{"formula": "S5 Se3 Sn4", "sg": "Cm", "xc": "PBE+D3(BJ)", "a-axis lattice constant [Å]": 13.45, "lattice constant b [Å]": 3.734, "length of lattice vector c [Å]": 12.92, "mass density [g/cc]": 5.078, "mean nearest-neighbour distance [Å]": 2.619, "angle β between the conventional lattice vectors a and c [°]": 118.5}
{"formula": "Cd1 Hg2 Se1 Te2", "sg": "P3m1", "case": "S_Se center, substituted fraction x = 1/4", "xc": "DFT-PBEsol", "a-axis lattice constant [Å]": 4.504, "length of lattice vector c [Å]": 11.03, "⟨d_NN⟩ (dopant site, 4-fold coordination) [Å]": 2.613, "volume change per atom [%]": -0.956}
{"formula": "Al1 Si3 W2", "sg": "P4mm", "xc": "DFT-PBE", "a-axis lattice constant [Å]": 3.230, "length of lattice vector c [Å]": 8.097, "mass density [g/cc]": 9.413, "mean nearest-neighbour distance [Å]": 2.624, "shortest interatomic distance [Å]": 2.597}
{"formula": "Hf1 N3 Zr2", "sg": "I4/mmm", "case": "C_N center (next to 4 Hf and 2 Zr), 6.67% C doping", "xc": "DFT-r2SCAN", "a-axis lattice constant [Å]": 3.230, "length of lattice vector c [Å]": 13.74, "⟨d_NN⟩ (dopant site, 6-fold coordination) [Å]": 2.281, "volume change per atom [%]": 0.492}
{"formula": "Ga4 S1 Se2 Te1", "sg": "R3m", "case": "Bi_S center, substituted fraction x = 1/4", "xc": "PBE+D3(BJ)", "a-axis lattice constant [Å]": 3.875, "length of lattice vector c [Å]": 47.34, "⟨d_NN⟩ (dopant site, 3-fold coordination) [Å]": 2.670, "volume change per atom [%]": 2.277}
{"formula": "In4GaAlAs6", "sg": "P1", "xc": "DFT (LDA)", "a-axis lattice constant [Å]": 4.164, "lattice constant b [Å]": 7.210, "length of lattice vector c [Å]": 11.01}
{"formula": "Cd1 Mg1 O3 Zn1", "sg": "P2_1/m", "case": "Cu_Cd center, substituted fraction x = 1/4", "xc": "DFT-r2SCAN", "a-axis lattice constant [Å]": 5.400, "lattice constant b [Å]": 3.083, "length of lattice vector c [Å]": 7.586, "⟨d_NN⟩ (dopant site, 6-fold coordination) [Å]": 2.217, "volume change per atom [%]": -2.386}
{"formula": "Hg1 S1 Te1 Zn1", "sg": "Pmm2", "xc": "DFT-r2SCAN", "a-axis lattice constant [Å]": 4.187, "lattice constant b [Å]": 4.284, "length of lattice vector c [Å]": 6.030}